* 1T-ZrTe2, Au_Zr, 1 in every 9 substituted: MACE-MPA-0 (machine-learned potential) (remark: doubtful: it includes the strain energy of another functional's geometry) substitutional energy 3.40 eV
* CsK4CuO2Se (P4/mmm), F_O, 1 in every 8 substituted: HSE substitutional energy -0.53 eV
* MnIr8 (I4/mmm), Ru substituting for Ir (next to 10 Ir and 2 Mn), 1 in 24: PET-OMat-S (machine-learned potential) substitutional energy -0.01 eV
* Hf3ZrBi2P2 (P3m1), Ta substituting for Zr, 1 in 4: LDA (remark: doubtful: it includes the strain energy of another functional's geometry) substitutional energy 1.62 eV
* Zr5NiSb3 (P6_3/mcm), Sc_Zr (8-fold site), 1 in every 20 substituted: OFR2 (remark: doubtful: it includes the strain energy of another functional's geometry) substitutional energy -0.03 eV
* Ga3AlN3P (Pm), Si_N (site 1 of 3), 1 in every 12 substituted: PBEsol+D3 (remark: doubtful: it includes the strain energy of another functional's geometry) substitutional energy 3.82 eV
* beta-BiTaO4, Cr_Bi (site 1 of 2), 1 in every 4 substituted: HSE substitutional energy -1.57 eV
* Sc3Rh2In4 (P-6), Ga_In (12-fold site), 1 in every 12 substituted: N12 substitutional energy -0.42 eV